## rhombohedral Zn3BN3 (R-3, #148)
r2SCAN results
crystal density: 4.96 g/cm^3
E_compound − E_competing phases: 59 meV per atom
cohesive energy: 3.92 eV per atom

## Sc2HfN (P3m1)
r2SCAN results
crystal density: 6.81 g/cm^3
E_compound − E_competing phases: 35 meV per atom
cohesive energy: 5.87 eV per atom
DOS(EF): 0.55 per eV per atom

## PtSi2O6 (C2)
r2SCAN results
crystal density: 5.18 g/cm^3
E_compound − E_competing phases: 87 meV per atom
cohesive energy: 5.70 eV per atom

## trigonal ZrMnFe (P3m1, #156)
r2SCAN results
crystal density: 7.17 g/cm^3
E_compound − E_competing phases: 61 meV per atom
cohesive energy: 4.65 eV per atom
DOS(EF): 0.73 per eV per atom

## orthorhombic Ca3P2 (Pnma, #62)
r2SCAN results
crystal density: 2.41 g/cm^3
cohesive energy: 3.94 eV per atom
experiment: Ca3P2 (phase not stated): density = 2.51 g/cm³

## calcite-type AlBO3
r2SCAN results
crystal density: 3.61 g/cm^3
E_compound − E_competing phases: 2 meV per atom
cohesive energy: 6.60 eV per atom

## hexagonal LaSc3O6 (P63/m, #176)
r2SCAN results
crystal density: 4.51 g/cm^3
E_compound − E_competing phases: 91 meV per atom
cohesive energy: 7.06 eV per atom

## orthorhombic Sc2MoN (Pmm2, #25)
r2SCAN results
crystal density: 5.39 g/cm^3
E_compound − E_competing phases: 22 meV per atom
cohesive energy: 5.70 eV per atom
DOS(EF): 0.44 per eV per atom

## tetragonal HgGeSb2 (I-42d, #122)
r²SCAN+rVV10 results
crystal density: 6.92 g/cm^3
E_compound − E_competing phases: 97 meV per atom
cohesive energy: 2.50 eV per atom
DOS(EF): 0.02 per eV per atom

## tetragonal Cr6C (P4/mmm, #123)
r2SCAN results
crystal density: 6.51 g/cm^3
E_compound − E_competing phases: 33 meV per atom
cohesive energy: 4.05 eV per atom
DOS(EF): 0.19 per eV per atom

## tetragonal ZnSnSe2 (I4/mcm, #140)
r²SCAN+rVV10 results
crystal density: 6.37 g/cm^3
E_compound − E_competing phases: 190 meV per atom
cohesive energy: 3.10 eV per atom
DOS(EF): 0.06 per eV per atom

## trigonal ScC3Bi4 (P3, #143)
r²SCAN+rVV10 results
crystal density: 8.16 g/cm^3
E_compound − E_competing phases: 35 meV per atom
cohesive energy: 4.87 eV per atom
DOS(EF): 0.18 per eV per atom